First-principles data

Hf$_2$TiVO$_8$ (Pmmm, no. 47), Ta replacing Hf (site 1 of 2), sublattice concentration 1/6
functional: LDA
near-Fermi-level density of states (DOS, window half-width ≈ 0.4 eV): 0.338 states/eV per atom
spin polarisation near the Fermi level: 77.45 %
total magnetic moment per cell: 3.97 μ_B
largest local spin magnetic moment μ$_{spin}$: 1.265 μ_B

M-type LuTaO4 (C2/c), Re substituting for Lu, 25% Re
functional: LAK
total magnetic moment per cell: 2 μ_B
largest local spin magnetic moment μ$_{spin}$: 1.790 μ_B

Ti$_2$Pd$_2$In (P4/mbm, no. 127), (100) surface, 3.7-Å-thick slab
functional: LDA
E$_{vac}$ − E$_F$: 4.05 eV

Mg$_2$Ga$_2$Al$_3$ (C2/m, no. 12), (010) surface, 10.1-Å-thick slab
functional: LDA
remark: doubtful
near-Fermi-level density of states (DOS, window half-width ≈ 0.2 eV): 0.404 states/eV per atom

CoGa$_2$S$_4$ (I$\bar{4}$, no. 82)
functional: PBEsol+SOC
largest local spin magnetic moment μ$_{spin}$: 2.203 μ_B
maximum magnitude of the site-projected orbital moment: 0.153 μ_B

LaPt$_2$B$_2$C (I4/mmm, no. 139), (100) surface, 3.8-Å-thick slab
functional: r²SCAN
average distance from each atom to its closest neighbor: 1.884 Å
film thickness (nucleus to nucleus): 1.816 Å
minimum interatomic distance: 1.494 Å

Nb$_2$VAu$_2$ (I4/mmm, no. 139), Ti replacing vanadium, sublattice concentration 1/5
functional: r²SCAN
substitutional energy: 0.00 eV

Ba$_2$SeTe (P4/mmm, no. 123), (110) surface, 6.8-Å-thick slab
functional: TASK
IP: 4.42 eV

LiRhS$_2$ (P$\bar{3}$m1, no. 164), (10$\bar{1}$0) surface, 9.3-Å-thick slab
functional: SCAN
IP: 5.43 eV

MgPtPdAg (Pmmm), neutral Mg-on-Pt antisite, 32-atom cell
functional: MS1
near-Fermi-level density of states (DOS, window half-width ≈ 0.4 eV): 0.356 states/eV per atom

Rb$_2$LiVS$_4$ (Fddd, no. 70), (010) surface, 13.0-Å-thick slab
functional: HSE
specific surface energy: 0.20 J/m²

SbAs3Ag4Se8 (R-3m)
functional: r²SCAN
near-Fermi-level density of states (DOS, window half-width ≈ 0.4 eV): 0.133 states/eV per atom